DFT results

crystal, symmetry, case, method, remark, result
HfZrO4, Pc, "pair made of a carbon atom occupying an oxygen lattice site and a lanthanum atom occupying a zirconium lattice site, an ordered alloy", PBE0, the host may rearrange around C_O–La_Zr(+3); the host may rearrange around C_O(+4), E_b (energy cost of separating the pair) for C_O (q = +4) + La_Zr (q = -1) ⇌ (C_O-La_Zr) (q = +3) 0.98 eV
Ba4Au3Si20, Pm-3n, "(110) surface, ending in BaAu over Si and, on the other side, ending in Si over 2 Si", r²SCAN, -, surface energy γ̄ (mean of top and bottom surfaces) 0.94 J/m^2; average tensile surface stress (τ_11 + τ_22)/2 -0.1 N/m
YbMn2Si2, I4/mmm, "neutral Yb vacancy, Yb-rich", r²SCAN, -, E_form 3.87 eV
LiSCN(100) slab, Pnma, "terminated by S over C, from the bulk band edges", HSE, -, E_vac − E_CBM 1.81 eV